DFT results

Calculations on the neutral silver self-interstitial in hexagonal Au₆AgSn in P-6m2 (24-atom supercell) with rev-vdW-DF2 yield an electronic density of states near the Fermi level (within about 0.4 eV) of 0.274 states/eV per atom. Calculations on the (0 1 0) facet of monoclinic La₂ZnPtO₆ in P2₁/c (5.7 Å thick layer) with r2SCAN yield a mean nearest-neighbour (NN) spacing of 1.975 Å, a film thickness (nucleus to nucleus) of 4.878 Å and a min. internuclear distance of 1.839 Å. With r2SCAN, we obtain for a (110)-oriented film of LaNi₃Zn₂ (thickness ≈ 12 Å, indices referred to the ordered cell, Co substituted for the outermost Ni) an electronic density of states near the Fermi level (within about 0.2 eV) of 0.590 states/eV per atom, a DOS spin polarization near E_F of -18.73 % and a maximum site-projected spin moment of 1.544 μB. Calculations on CsRbH2Br3Cl in C2 with PET-OMat-S (machine-learned potential) yield a polycrystalline shear modulus in the Voigt-Reuss-Hill approximation of 4.45 GPa, a VRH Young's modulus of 11.53 GPa, a frequency of the highest optical mode at Γ in the computed cell of 1325 cm^-1, a mixing energy relative to CsRbH₂Cl₄ and CsRbH₂Br₄ in the I422 structure of -1.744 meV per atom, a Poisson's ratio (Hill) of 0.296 and a polycrystalline longitudinal sound velocity of 2.251 km/s. Calculations on a neutral palladium vacancy in tetragonal MgPd₂Cu in P4/mmm (32-atom supercell) with r2SCAN yield an average outward displacement of the defect's nearest neighbors of -0.027 Å and a maximum host-atom displacement of 0.132 Å. Calculations on a neutral aluminum vacancy in tetragonal MgPt₉Al₂ in P4/mmm (48-atom supercell) with OFR2 yield an electronic density of states near the Fermi level (within about 0.4 eV) of 0.700 states/eV per atom. With HSE06, we obtain for Co4Pt5Ni in P4/mmm (remark: doubtful: the cells may be in different spin or electronic states, so their differences needn't come from the stated change) an electronic density of states near the Fermi level (within about 0.2 eV) of 0.409 states/eV per atom, a DOS spin polarization near E_F of -46.31 % and a maximum site-projected spin moment of 2.397 μB. With GW (G₀W₀@r2SCAN), we obtain for a neutral molybdenum vacancy in orthorhombic YMoN₃ in Ama2 (30-atom supercell) a theoretical energy gap between occupied and unoccupied states of 1.148 eV. Calculations on the (11-20) facet of hexagonal InGa₄Bi in P6/mmm (11.8 Å thick layer) with PBEsol+D3 (remark: doubtful: it includes the strain energy of another functional's geometry) yield a surface formation energy of 0.71 J/m2. With vdW-DF-cx, we obtain for the (0 1 0) facet of monoclinic La₃NPBi in P2₁/m (6.5 Å thick layer) an ionization potential (IP) of 1.96 eV. Calculations on a neutral N vacancy (next to 3 Hf, 1 Sc and 2 Zr) in ScHf2ZrN4 in P2/m (32-atom cell, from the pure elements) with r2SCAN (remark: doubtful) yield an E_form of 3.81 eV. With LDA, we obtain for trigonal LaNiO₆I in P312 an average electron effective mass of 1.72 m₀. Calculations on the (110) surface of Cs2TaBr2I4 in C2/m (19.3 Å film) with PBEsol yield a surface formation energy of 0.07 J/m2. With LDA, we obtain for orthorhombic Nb₄NiPt₃ in Fmm2 an electronic density of states near the Fermi level (within about 0.4 eV) of 0.897 states/eV per atom. With r2SCAN+D3(BJ)-ATM, we obtain for the (1 0 0) facet of tetragonal Rh₃Pt in I4/mmm (9.5 Å thick layer) an electronic density of states near the Fermi level (within about 0.2 eV) of 1.685 states/eV per atom. With sX-LDA, we obtain for a neutral barium vacancy (site 2 of 2) in trigonal Ba₃Hf₂ZrO₉ in P-3m1 (45-atom supercell) a theoretical energy gap between occupied and unoccupied states of 0.000 eV and a net spin magnetisation per cell of 2 μB. With MACE-MPA-0 (machine-learned potential), we obtain for monoclinic SrMg₃ZnO₅ in Cm a cell volume per atom of 11.6 A^3/atom. With optPBE-vdW, we obtain for the (0 1 0) facet of monoclinic ferrous pyrophosphate in C2/m (4.0 Å thick layer) a maximum site-projected spin moment of 3.500 μB. With PBEsol, we obtain for the (1 0 0) facet of monoclinic Pd₂NiF₈ in C2/m (8.9 Å thick layer) (remark: not the ground state; doubtful) a work function of 6.88 eV. With rVV10+SOC, we obtain for FeCuO in P4/nmm (remark: not the ground state) an electronic density of states near the Fermi level (within about 0.2 eV) of 0.742 states/eV per atom, a maximum site-projected spin moment of 3.147 μB and a maximum absolute site-resolved orbital moment m_orb of 0.042 μB. Calculations on Ag substituting for Ge in Bi4Ge3O12 in I-43d (1 in 6) with LDA yield a net spin magnetisation per cell of 0.999 μB and a maximum site-projected spin moment of 0.071 μB. Calculations on a (010)-oriented film of Sc₃As₂S (≈8-Å-thick layer) with BEEF-vdW yield an electronic density of states near the Fermi level (within about 0.2 eV) of 0.296 states/eV per atom. With PBEsol, we obtain for tetragonal SrMg₂Y in P4/mmm (remark: without LO-TO splitting) a highest optical phonon frequency at Γ of 203 cm^-1. With r2SCAN+D3(BJ)-ATM, we obtain for the (1 1 0) facet of orthorhombic sodium peroxide in Cmce (10.7 Å thick layer) an EA of 0.91 eV. Calculations on a neutral nitrogen vacancy in rhombohedral Zr₂GaN in R3m (28-atom supercell) with r2SCAN yield an electronic density of states near the Fermi level (within about 0.4 eV) of 0.509 states/eV per atom. Calculations on In3GaTe2Se2 in Pm with rVV10 yield a cell volume per atom of 32.7 A^3/atom. Calculations on the (0 1 0) facet of orthorhombic MgZn₆Ga₂ in Immm (7.4 Å thick layer) with r2SCAN yield a surface formation energy of 0.80 J/m2. With r2SCAN, we obtain for tetragonal Cd₅Hg₃Te₈ in P-4 an E_f of -0.43 eV atom⁻¹. Calculations on the (11-20) facet of trigonal YCuS₂ in P3m1 (7.7 Å thick layer) with HSE06 yield an ionization potential (IP) of 5.28 eV. Calculations on the (1 0 0) facet of orthorhombic NbVN₂ in Imm2 (5.7 Å thick layer) with r2SCAN (remark: doubtful: it includes the strain energy of another functional's geometry) yield a surface formation energy of 2.96 J/m2. Calculations on a cobalt dopant on a rhodium site (site 1 of 3) in orthorhombic Sr₂LaRh₄Sb₃ in C222 (1/12 substitution) with PBEsol yield a substitution energy of 0.90 eV. With r2SCAN-L, we obtain for the (0 1 0) facet of orthorhombic TiIr in Cmcm (12.2 Å thick layer) an electronic density of states near the Fermi level (within about 0.4 eV) of 0.976 states/eV per atom.